Cu$_{2}$NiFe [P4mm] / LDA / density of states within about 0.2 eV of the Fermi energy 0.750 states/eV per atom / average Fermi velocity 3.632 10⁵ m/s / spin polarization near the Fermi level -38.81 % / maximum local spin moment 2.408 μB
AuAgS$_{2}$ [C2/m] / r²SCAN+SOC / E$_{f}$ -0.15 eV atom⁻¹
GaIn$_{3}$Se$_{4}$ [Cmcm] / LDA / atomic volume 25.1 Å3/atom
wurtzite CdSe [P63mc], at 2 GPa / r2SCAN / a-axis lattice constant 4.291 Å / c-axis length 7.005 Å / ρ 5.690 g/cm^3 / avg. NN distance r$_{NN}$ 2.626 Å / minimum first-shell distance around Se 2.626 Å / largest Se–ligand distance in the first coordination shell 2.631 Å [expt.: CdSe (cadmoselite, P63mc) at ambient pressure: density = 5.6738 g/cm³ (X-ray density); CdSe (wurtzite, P63mc) at ambient pressure: a = 4.3, c = 7.007 Å]
PbAlRe [I4mm] / PET-OMat-S (machine-learned potential) / lowest zone-center optical phonon frequency (negative if imaginary) 94.68 cm-1
Sc2CuPd [Fm-3m], on the lattice of Sc2PtPd / PBEsol / lowest zone-center optical phonon frequency (negative if imaginary) 72.78 cm-1 / λ 0.436 / average distance an electron travels between collisions at 300 K 4.867 nm
ScHf$_{2}$N [P6$_{3}$/mmc] / r2SCAN / a-axis lattice constant 3.228 Å / c-axis length 15.66 Å / ρ 9.772 g/cm^3 / avg. NN distance r$_{NN}$ 2.502 Å / minimum first-shell distance around Sc 3.228 Å / largest Sc–ligand distance in the first coordination shell 3.229 Å
MgLi$_{2}$SiSe$_{4}$ [I$\bar{4}$] / HSE06 / ρ 3.335 g/cm^3 / avg. NN distance r$_{NN}$ 2.389 Å / a-axis lattice constant 5.902 Å / c-axis length 10.93 Å / average nearest-neighbor distance at the 4-coordinate Mg site 2.569 Å